ordered SnSe0.5Te0.5, atomically thin sheet, both in-plane lattice constants changed by +1% by DFT-LDA -> CBM depth below vacuum 3.75 eV